DFT results

According to HSE06, a neutral Sr vacancy (VSr) in Sn2Ni4CaSr in P-6m2 (pure-element reservoirs, 32-atom supercell) (remark: doubtful: it includes the strain energy of another functional's geometry) has an E_form of 3.1 eV.